{"formula": "the gas-phase ligand exchange WH2(O)F2 + SiH4 → WH3(O)F + SiH3F", "xc": "PW6B95-D3(BJ)//ωB97X-D3(BJ) (ωB97X-V for some structures)", "remark": "not checked against measurements", "Δ‡H at 298 K (singlet PES, referenced to separated reactants) [kJ/mol]": 32.6}
{"formula": "gas-phase reaction of Rh(CH₂CHCH₂)(CO)₂ with SiHCl₃ giving the oxidative-addition product RhH(CH₂CHCH₂)(SiCl₃)(CO)₂", "xc": "ωB97X-D3(BJ)", "Rh partial charge in the first reactant (Hirshfeld scheme) [e]": 0.16, "Si–H bond length (reacting bond, second reactant) [Å]": 1.47, "Si-H Mayer BO (reacting bond, reactant 2)": 0.94, "silicon partial charge in reactant 2 (Hirshfeld scheme) [e]": 0.35}
{"formula": "MoCl5 adsorbed on bare β-Si3N4(0001)", "case": "coverage 0.67 per nm², intact", "xc": "r2SCAN+rVV10", "remark": "partly dissociated, with a bond stretched by over 18%; the gap nearly closes, so it's sensitive to the cell and method; the surface is metastable, as it has a lower form; at best metastable, as a reacted form is lower in r2SCAN+rVV10", "surface deformation energy [eV]": 3.11, "adsorbate deformation energy [eV]": 3.07, "interaction energy of the deformed adsorbate and surface [eV]": -9.60, "E_ads,nl (nonlocal dispersion part of the adsorption energy) [eV]": -0.69, "ZPE change on adsorption [eV]": 0.05, "top harmonic vibrational wavenumber of the adsorbate [1/cm]": 451}
{"formula": "a-InZnO (In:Zn = 1:2)", "case": "O atom (bonded to 4 In; 3.38 Å from the defect) at interstitial H (charge -1; as a hydroxyl; nearest metals In at 2.4 Å, Zn at 2.5 Å, Zn at 2.5 Å, In at 2.6 Å and Zn at 3.4 Å)", "xc": "r²SCAN", "remark": "not checked against measurements; a learned potential made the glass; it may ionize in a larger cell; metals trap two of the electrons, and in HSE06 such forms are almost never as stable as charge +1; without the cell's charged background, about 0.2 eV higher per unit of positive charge; with the core hole its sign may differ", "initial-state O 1s core-level binding energy shift relative to the O average in the defect-free film [eV]": -0.14, "initial-state contribution to the O 1s binding energy shift, referenced to the same atom with no defect present [eV]": -0.09}
{"formula": "amorphous In-Ga-Zn oxide (In:Ga:Zn = 2:1:2)", "case": "Zn atom (bonded to 4 O; 3.57 Å from the defect) at interstitial H (charge -1; as H on metal; nearest metals Zn at 1.7 Å, Zn at 1.7 Å, In at 3.2 Å, In at 3.2 Å and Zn at 3.5 Å)", "xc": "r²SCAN", "remark": "not checked against measurements; a learned potential made the glass; usually not the lowest form at this charge; without the cell's charged background, about 0.2 eV higher per unit of positive charge; with the core hole its sign may differ", "initial-state Zn 1s core-level binding energy shift relative to the Zn average in the defect-free film [eV]": 0.61, "initial-state contribution to the Zn 1s binding energy shift, referenced to the same atom with no defect present [eV]": -0.01}
{"formula": "SiO₂ film on the Si(111) substrate", "case": "O atom (bonded to 2 Si at 1.62 to 1.64 Å with an angle of 153°; 1.9 Å from the defect's centre; 1.0 Å into the amorphous SiO2 from the interface) at a Si vacancy (charge -1; spin moment 1 μB; 0.9 Å into the Si from the interface) in a stack", "xc": "PBEsol ΔSCF on HSE06 geometries", "remark": "atoms' shifts narrowly missed their lab check; one small model of the interface; the carrier is trapped on other atoms nearby", "initial-state (IS) core-level shift ΔEIS of O 1s, with the mean binding energy inside the defect-free amorphous SiO₂ taken as zero [eV]": -0.19, "final-state contribution to the O 1s core-level shift relative to the mean line inside defect-free amorphous SiO₂ [eV]": -0.98}
{"formula": "(101)-oriented TiO₂/GeO₂ superlattice in the rutile structure", "case": "period: 3 + 1 cation planes, stress: zero, space group: P21/c", "xc": "r2SCAN+rVV10", "remark": "not checked against measurements", "mean bond distance around Ti [Å]": 1.947, "shortest bond distance involving titanium [Å]": 1.870, "ECoN(Ti)": 5.9, "max. Ti displacement from ideal site [Å]": 0.13, "mean bond distance around Ge [Å]": 1.903, "shortest bond distance involving germanium [Å]": 1.869}
{"formula": "interstitial Ag in amorphous Ta₂O₅", "case": "charge state q = +1, arithmetic mean over cells", "xc": "r²SCAN", "remark": "a learned potential made the glass", "Bader charge of Ag at the highest-energy point of the migration path [e]": 0.66, "transition-state total magnetic moment for migration [μ_B]": 0.0, "NN distance of Ag (migration transition state, TS) [Å]": 2.14, "E_strain(TS) of the amorphous host, migration [eV]": 0.84}
{"formula": "reaction AlH3(N(CH3)3)* → AlH2(N(CH3)3)* + H* on Al-terminated RuAl(100) precovered with 3.1 (Cp) per nm²", "case": "lateral cell area: 1.61 nm²", "xc": "optB88-vdW//rev-vdW-DF2", "remark": "the same calculation in rev-vdW-DF2 missed its lab check on clean surfaces' barriers", "activation energy from the adsorbed reactant [eV]": 1.23, "energy of the activated complex relative to the reactant in the gas phase [eV]": -0.06}
{"formula": "freestanding ZrO₂ membrane with (1̄11) faces and 6 cation layers, derived from the monoclinic P21/c polymorph", "case": "Dy-doped in the top cation layer, 2 Dy on Zr sites and 1 oxygen vacancy per 44 Å², unpassivated", "xc": "PBEsol on r2SCAN+rVV10 geometries", "remark": "the same calculation in r2SCAN+rVV10 missed its lab check", "Dy segregation energy relative to the film center, negative when favorable [eV per Dy]": -0.921}
{"formula": "sapphire (Al₂O₃)", "case": "carbon–germanium complex (CAl–GeAl), charge -1, spin 1/2, about C3 symmetry, nucleus: Al with 6 O at 1.84 to 2.00 Å, 4.4 Å from the atom with the most spin, mean of 3 alike", "xc": "HSE06", "remark": "this charge is never the stable one", "e²qQ/h of ²⁷Al [MHz]": 3.24, "electric field gradient asymmetry parameter": 0.21, "integrated spin magnetization in the atom's Voronoi volume [electrons]": 0.002, "s contribution to the site's PAW-sphere spin magnetisation [electrons]": 0.001, "local p-channel spin population (PAW-sphere projection) [electrons]": 0.001}
{"formula": "amorphous In-Ga oxide (In:Ga = 1:1)", "case": "In atom (neighbours O at 2.05, 2.06, 2.08, 2.21 and 2.35 Å; nearest metal In at 3.01 Å; 2.61 Å from the defect) at interstitial H (charge +1; as a hydroxyl; nearest metals In at 2.6 Å, In at 2.6 Å, In at 3.0 Å, In at 3.4 Å and In at 3.4 Å)", "xc": "HSE06 on r2SCAN geometries", "remark": "such values missed their lab check, which had only other elements; a learned potential made the glass", "¹¹⁵In NQCC (C_Q) [MHz]": 320, "quadrupolar asymmetry parameter ηQ": 0.61}
{"formula": "a-GaZnO (Ga:Zn = 1:1)", "case": "Zn atom (bonded to 4 O; 2.76 Å from the defect) at an O vacancy holding one H (charge -1; as H on metal; the missing O was bonded to 2 Ga and 2 Zn; nearest metals Ga at 1.7 Å, Zn at 2.1 Å, Ga at 2.3 Å, Zn at 2.4 Å and Zn at 2.8 Å)", "xc": "r²SCAN", "remark": "such values missed their lab check; a learned potential made the glass; it may ionize in a larger cell; metals trap two of the electrons", "nuclear quadrupole coupling constant C_Q of ⁶⁷Zn [MHz]": -14.1, "quadrupolar asymmetry parameter ηQ": 0.41}
{"formula": "(Bi, Sc) co-substituted perovskite CaTiO₃ (1 Bi on Ca sites and 1 Sc on Ti sites per 8 formula units)", "case": "one SQS supercell relaxed to zero stress, P1 symmetry, pseudocubic a ≤ b ≤ c", "xc": "PBEsol", "remark": "the same calculation in PBEsol on the r2SCAN+rVV10 structure missed its lab check", "optical dielectric constant along the a axis": 6.08, "clamped-ion permittivity along the b axis": 6.05, "c-axis electronic dielectric constant": 6.08}
{"formula": "Sb-doped CdTe (F-43m, 4.5×10²⁰ cm⁻³, 3.12% of Te sites substituted)", "case": "periodically arranged neutral impurities, cell dimensions from r2SCAN+rVV10 for the undoped crystal, no spin-orbit interaction", "xc": "HSE06 on r2SCAN geometries", "remark": "this method missed its lab check", "band-filling shift of the absorption edge for as many holes in the rigid bands of the dopant-free host [eV]": 0.262, "optical hole mass with EF shifted rigidly in the undoped host bands to give the same hole count [m0]": 0.593, "unscreened free-carrier plasma energy from rigid emptying of the undoped host's valence bands to the same hole concentration [eV]": 1.02}
{"formula": "short-circuited W(110)/Hf₀.₅Zr₀.₅O₂(001)/W(110) capacitor with a polar Pca2_1 film", "case": "8 cation planes thick, ordered alloy, bcc W strained to fit the film, abrupt single-domain model, polarization counted from cubic fluorite, polarized from bottom to top, with one added O atom in the bottom electrode, one per 79 Å², neutral cell", "xc": "LDA on r2SCAN+rVV10 geometries", "remark": "not checked against measurements; the added atom left the layer that it was put in", "E_f of the added O vs. O₂ at 0 K (uncorrected) [eV]": -1.49}
{"formula": "Ta(NH3)Cp(CO)3 adsorbed on N-terminated ε-TaN(10-11)", "xc": "rev-vdW-DF2", "remark": "this method missed its lab check; some starts fell apart, so it may be short-lived", "formation energy with Ta(s), CH₄(g), H₂O(g), NH₃(g) and H₂(g) as reference species [eV]": 5.81}
{"formula": "gas-phase silylation MoH2(EtCp)2 + SiH4 → MoH2(EtCp)(SiH3) + EtCpH", "case": "EtCpH: 1-ethylcyclopentadiene", "xc": "transition-state theory with Eckart tunneling on PW6B95-D3(BJ)//ωB97X-D3(BJ)", "remark": "not checked against measurements; part of the path wasn't followed, so the barrier may be higher; needs a change of spin, so may be far slower", "log10 of the singlet-channel high-pressure limiting rate coefficient in cm³ molecule⁻¹ s⁻¹ at 100 °C": -42.7, "log10 of the singlet-channel high-pressure limiting rate coefficient in cm³ molecule⁻¹ s⁻¹ at 200 °C": -34.8, "log10 of the singlet-channel high-pressure limiting rate coefficient in cm³ molecule⁻¹ s⁻¹ at 300 °C": -29.8, "log10 of the singlet-channel high-pressure limiting rate coefficient in cm³ molecule⁻¹ s⁻¹ at 400 °C": -27.0}
{"formula": "B_Si near the interface of SiO₂ with the polar (0001) and (000-1) faces of 4H-SiC", "case": "1.5 Å into the amorphous SiO2 from interface 2, the C face, (000-1), of 4H-SiC against SiO2, at a site bonded to 1 C + 3 O", "xc": "HISS", "remark": "one site in one model; shallow levels aren't counted", "q(EF = E_VBM), 4H-SiC [e]": 1, "stable charge q for a Fermi energy at the 4H-SiC conduction-band edge [e]": -1}
{"formula": "RuO₃(ads) → RuO₂(ads) + O(ads) on Ru(0001) at a Si precoverage of 15.7 nm⁻²", "case": "lateral cell area: 1.02 nm²", "xc": "harmonic transition-state theory on rev-vdW-DF2", "remark": "this method missed its lab check on clean surfaces' barriers; the surface itself rearranges; an adsorbed state may be short-lived; the barrier may be far too high, as the path may not begin at the reactant's lowest pose; the layer is metastable; only an estimate, as no saddle converged", "log10 of the forward rate constant in s⁻¹ at 200 °C": 9.5, "log10 of the forward rate constant in s⁻¹ at 300 °C": 10.2, "log10 of the forward rate constant in s⁻¹ at 400 °C": 10.7}
{"formula": "bare rutile GeO2(110)", "case": "ordered monolayer of the carboxylic acid C19H38O2 (R-COOH → RCOO* + H*, R = octadecyl, H* on a surface anion), 3.74 molecules per nm², 2 per cell", "xc": "rev-vdW-DF2", "remark": "this kind of calculation missed its lab check; sensitive to the slab's thickness; such changes were mostly too negative", "coating-induced vacuum level shift without band bending [eV]": -2.48}
{"formula": "Ge vacancy near the interface of HfO₂/SiO₂ on Si₀.₇₅Ge₀.₂₅(001) pseudomorphically strained to Si", "case": "4.5 Å into the Si0.75Ge0.25 from interface 4, the lower (001) face of Si0.75Ge0.25 against SiO2, at a site bonded to 1 Ge + 3 Si, Fermi level at the VBM of Si0.75Ge0.25, against Ge", "xc": "HSE06", "remark": "one site in one model; a nearby site is lower; a lower state of another sort isn't counted; not checked against measurements", "defect formation energy in charge state 0 [eV]": 3.75}
{"formula": "interstitial-type H defect near the boundary of non-crystalline Al₂O₃ on non-crystalline SiO₂", "case": "on the a-SiO₂ side, 4.3 Å from interface 2, bonds: 1 O at charge +1, 1 Si at charge -1", "xc": "TASK", "remark": "one site in one model; shallow levels aren't counted; its depth differs with its charge", "equilibrium charge state for EF = E_VBM of a-Al₂O₃ [e]": 1, "most stable charge state when EF lies at the CBM of a-Al₂O₃ [e]": -1}
{"formula": "gas-phase conversion of SnHCl to SnH₂ via protonolysis by H₂ with release of HCl", "xc": "PW6B95-D3(BJ)//ωB97X-D3(BJ)", "remark": "the same calculation in ωB97M-V missed its lab check on activation energies; the saddle lies below the separated products", "Δ‡H at 298 K (singlet PES, referenced to separated reactants) [kJ/mol]": 107.2}